[transition-state theory on optB88-vdW//r2SCAN+rVV10] Cu2O(100) with bridging OH at an areal density of 5.6/nm², standing in for copper's native oxide, reaction C4H10O3P* + H2 → BuPO3H2 + H* at a full inhibitor layer of butylphosphonic acid (bound by BuPO3H2 + OH* → PC4H10O3* + H2O; 5.6 per nm²), 10 Pa gas pressure, 1.43 nm² cell (remark: r2SCAN+rVV10 missed its lab check on layers' densities and losses; a higher saddle may lie on the way; a lower path may exist): log10 of the net rate per site in s⁻¹, ignoring competing reactions (150 °C) = -15.6, log10 of the net rate per site in s⁻¹, ignoring competing reactions (250 °C) = -12.1, log10 of the net rate per site in s⁻¹, ignoring competing reactions (350 °C) = -9.7, log10 of the net rate per site in s⁻¹, ignoring competing reactions (450 °C) = -7.9
[transition-state theory on rev-vdW-DF2//r2SCAN+rVV10] methylated amorphous SiO2 (a model of SiOCH), with 2.8 Si-CH3 and 1.4 OH per nm², reaction O-H* + Ru(EtCp)(dmpd) → O-Ru(EtCp)* + Hdmpd (Ru(EtCp)(dmpd) = (2,4-dimethylpentadienyl)(ethylcyclopentadienyl)ruthenium) at a full inhibitor layer of bis(dimethylamino)dimethylsilane (bound by SiMe2(NMe2)2 + H* → SiC4H12N* + C2H7N; 0.7 per nm²), 1.45 nm² cell, gas at 10 Pa (remark: not checked against measurements; from a constrained structure, not a true saddle; one patch of a glass that a learned potential made; the slab may have a lower form; the top may be a constrained point on the way into the layer; with estimated vibrations): log10 of the net rate per site in s⁻¹, ignoring competing reactions (150 °C) = -18.3, log10 of the net rate per site in s⁻¹, ignoring competing reactions (250 °C) = -14.0, log10 of the net rate per site in s⁻¹, ignoring competing reactions (350 °C) = -11.7
[transition-state theory on r2SCAN+rVV10] 2×1-reconstructed Si(100) with both atoms of each dimer terminated by one Cl apiece, reaction SiCl4 → SiCl3* + Cl* (opening one of the surface's Si-Si bonds), 10 Pa gas pressure, 1.18 nm² cell (remark: this method missed its lab check on sticking probabilities; the product can fall back, so it assumes a further step that takes 1 s): log10 of the net rate per site in s⁻¹, ignoring competing reactions (150 °C) = -43.1, log10 of the net rate per site in s⁻¹, ignoring competing reactions (250 °C) = -34.8, log10 of the net rate per site in s⁻¹, ignoring competing reactions (350 °C) = -29.3, log10 of the net rate per site in s⁻¹, ignoring competing reactions (450 °C) = -26.5
[transition-state theory on rev-vdW-DF2//r2SCAN+rVV10] bare Ru(0001), reaction HfCl4 → HfCl3* + Cl* at a full inhibitor layer of butylphosphonic acid (bound by BuPO3H2 → PC4H10O3* + ½ H2; 5.7 per nm²), 1.57 nm² cell, gas at 10 Pa (remark: not checked against measurements; a higher saddle may lie on the way; an inhibitor lifts off the surface, over an unknown barrier; from a constrained structure, not a true saddle; includes a rearrangement of the surface; the inhibitors move aside, over an unknown barrier; the reference layer relaxed to a lower form; with estimated vibrations): log10 of the net rate per site in s⁻¹, ignoring competing reactions (150 °C) = -21.8, log10 of the net rate per site in s⁻¹, ignoring competing reactions (250 °C) = -17.8, log10 of the net rate per site in s⁻¹, ignoring competing reactions (350 °C) = -15.0
[transition-state theory on rev-vdW-DF2//r2SCAN+rVV10] amorphous Al2O3 with 7.2 OH per 100 Å² of surface, reaction O-H* + MoOF4 → O-MoOF3* + HF at a full inhibitor layer of aniline (bound by aniline + OH* → C6H6N* + H2O; 4.5 per nm²), less one molecule per cell,, 10 Pa gas pressure, 1.11 nm² cell (remark: not checked against measurements; a higher saddle may lie on the way; one patch of a glass that a learned potential made; other bonds change too; the slab has a lower form; with estimated vibrations): log10 of the net rate per site in s⁻¹, ignoring competing reactions (250 °C) = -6.7, log10 of the net rate per site in s⁻¹, ignoring competing reactions (400 °C) = -5.4, log10 of the net rate per site in s⁻¹, ignoring competing reactions (550 °C) = -4.5
[transition-state theory on r2SCAN+rVV10] clean Mo(110), reaction [C4H7O]* + MoCl5 → Cl* + [C4H7O]MoCl4* at a full inhibitor layer of butanal (bound by butanal → C4H7O* + ½ H2; 5.9 per nm²), less one molecule per cell,, 10 Pa gas pressure, 1.54 nm² cell (remark: not checked against measurements; each molecule is taken to wait as the bound ion; from a constrained structure, not a true saddle; the adsorbed precursor is ionized, so this holds only at about one per cell; the product can fall back, so it assumes a further step that takes 1 s; the rate leaves out the wait in a deeper state, so may be far too fast; the top may be a constrained point on the way into the layer; with estimated vibrations): log10 of the net rate per site in s⁻¹, ignoring competing reactions (250 °C) = 1.3, log10 of the net rate per site in s⁻¹, ignoring competing reactions (400 °C) = 0.4, log10 of the net rate per site in s⁻¹, ignoring competing reactions (550 °C) = -2.0
[transition-state theory on r2SCAN+rVV10] amorphous HfO2 with 6.7 OH per 100 Å² of surface, reaction O-H* + Hf(NEtMe)4 → O-Hf(NEtMe)3* + HNEtMe (Hf(NEtMe)4 = tetrakis(ethylmethylamido)hafnium) at a full inhibitor layer of trimethoxy(propyl)silane (bound by Si(nPr)(OMe)3 + H* → SiC5H13O2* + CH4O; 2.5 per nm²), 10 Pa gas pressure, 1.19 nm² cell (remark: not checked against measurements; from a constrained structure, not a true saddle; one patch of a glass that a learned potential made; the final products' energy is unknown; with estimated vibrations): log10 of the net rate per site in s⁻¹, ignoring competing reactions (150 °C) = -43.0, log10 of the net rate per site in s⁻¹, ignoring competing reactions (250 °C) = -36.2, log10 of the net rate per site in s⁻¹, ignoring competing reactions (350 °C) = -31.5
[transition-state theory on r2SCAN+rVV10] clean Cu(111), reaction Hf(NMe2)4 → C8H23HfN4* + H* (by C-H scission; Hf(NMe2)4 = tetrakis(dimethylamido)hafnium) at a full inhibitor layer of hexanethiol (bound by HexSH → C6H13S* + ½ H2; 6.1 per nm²), 10 Pa gas pressure, 1.48 nm² cell (remark: not checked against measurements; a surface atom is drawn up, over an unknown barrier; an inhibitor lifts off the surface, over an unknown barrier; from a constrained structure, not a true saddle; includes a rearrangement of the surface; the final products' energy is unknown; with estimated vibrations): log10 of the net rate per site in s⁻¹, ignoring competing reactions (150 °C) = -52.7, log10 of the net rate per site in s⁻¹, ignoring competing reactions (250 °C) = -43.7, log10 of the net rate per site in s⁻¹, ignoring competing reactions (350 °C) = -37.5
[transition-state theory on rev-vdW-DF2//r2SCAN+rVV10] bare W(110), reaction Mo(NtBu)2(NMe2)2 → Mo(NtBu)2(NMe2)* + NMe2* (Mo(NtBu)2(NMe2)2 = bis(tert-butylimido)bis(dimethylamido)molybdenum) at a full inhibitor layer of 3-hexyne (bound by hexyne → C6H9* + ½ H2; 3.4 per nm²), less one molecule per cell,, 1.48 nm² cell, gas at 10 Pa (remark: not checked against measurements; a higher saddle may lie on the way; a product has no bond to the surface, and might desorb; other bonds change too; the inhibitors move aside, over an unknown barrier; with estimated vibrations): log10 of the net rate per site in s⁻¹, ignoring competing reactions (150 °C) = -44.1, log10 of the net rate per site in s⁻¹, ignoring competing reactions (250 °C) = -36.9, log10 of the net rate per site in s⁻¹, ignoring competing reactions (350 °C) = -32.0
[transition-state theory on r2SCAN+rVV10] a-Si3N4 with 4.3 NH2/nm² and 4.3 NH/nm², reaction [C6H4N3]* + MoCl5 → Cl* + [C6H4N3]MoCl4 at a full inhibitor layer of benzotriazole (bound by benzotriazole + NH2* → C6H4N3* + NH3; 3.4 per nm²), 10 Pa gas pressure, 1.16 nm² cell (remark: not checked against measurements; from a constrained structure, not a true saddle; its edge-sharing tetrahedra may be unusually reactive; one patch of a glass that a learned potential made; the slab has a lower form; with estimated vibrations): log10 of the net rate per site in s⁻¹, ignoring competing reactions (250 °C) = -7.7, log10 of the net rate per site in s⁻¹, ignoring competing reactions (400 °C) = -6.5, log10 of the net rate per site in s⁻¹, ignoring competing reactions (550 °C) = -5.6
[transition-state theory on rev-vdW-DF2//r2SCAN+rVV10] bare TiN(100), reaction BuSH → SBu* + H* (by S-H scission, with the H going to the surface's N; BuSH = butanethiol), 1.16 nm² cell, gas at 10 Pa (remark: this method missed its lab check on sticking probabilities; the product can fall back, so it assumes a further step that takes 1 s; with estimated vibrations): log10 of the net rate per site in s⁻¹, ignoring competing reactions (150 °C) = -3.7, log10 of the net rate per site in s⁻¹, ignoring competing reactions (250 °C) = -5.6, log10 of the net rate per site in s⁻¹, ignoring competing reactions (350 °C) = -6.8, log10 of the net rate per site in s⁻¹, ignoring competing reactions (450 °C) = -7.7
[transition-state theory on optB88-vdW//r2SCAN+rVV10] amorphous Si2N2O (1.7 NH2/nm², 3.4 OH/nm², 3.4 NH/nm²), reaction aniline → NHPh* + H* (by N-H scission, opening one of the surface's Si-N bonds), 10 Pa gas pressure, 1.18 nm² cell (remark: r2SCAN+rVV10 missed its lab check on sticking probabilities; its edge-sharing tetrahedra may be unusually reactive; one patch of a glass that a learned potential made; the product can fall back, so it assumes a further step that takes 1 s; the slab has a lower form; with estimated vibrations): log10 of the net rate per site in s⁻¹, ignoring competing reactions (150 °C) = -9.9, log10 of the net rate per site in s⁻¹, ignoring competing reactions (250 °C) = -8.2, log10 of the net rate per site in s⁻¹, ignoring competing reactions (350 °C) = -7.5, log10 of the net rate per site in s⁻¹, ignoring competing reactions (450 °C) = -8.2
[transition-state theory on ωB97M-V//r2SCAN+rVV10] hydroxylated ZrO2(-111) in the monoclinic phase, with 4.5 bridging OH/nm², reaction C6H11O* + H* → C6H12O at a full inhibitor layer of 3-hexyne (bound by hexyne + H* → C6H11*; 3.0 per nm²), in-plane cell area 1.33 nm² (remark: r2SCAN+rVV10 missed its lab check on layers' densities and losses; the loss may only thin the layer): log10 of the net rate per site in s⁻¹, ignoring competing reactions (150 °C) = -10.4, log10 of the net rate per site in s⁻¹, ignoring competing reactions (250 °C) = -4.8, log10 of the net rate per site in s⁻¹, ignoring competing reactions (350 °C) = -0.9, log10 of the net rate per site in s⁻¹, ignoring competing reactions (450 °C) = 1.8
[transition-state theory on optB88-vdW//r2SCAN+rVV10] amorphous TiO2 with 4.1 OH per 100 Å² of surface, reaction O-H* + MoO2Cl2 → O-MoO2Cl* + HCl at a full inhibitor layer of butylphosphonic acid (bound by BuPO3H2 + OH* → PC4H10O3* + H2O; 3.4 per nm²), less one molecule per cell,, 10 Pa gas pressure, 1.46 nm² cell (remark: not checked against measurements; a lower path may exist; an unconfirmed saddle; one patch of a glass that a learned potential made; the reference layer relaxed to a lower form; the separated products may be too high; with estimated vibrations): log10 of the net rate per site in s⁻¹, ignoring competing reactions (250 °C) = -7.1, log10 of the net rate per site in s⁻¹, ignoring competing reactions (400 °C) = -5.1, log10 of the net rate per site in s⁻¹, ignoring competing reactions (550 °C) = -3.8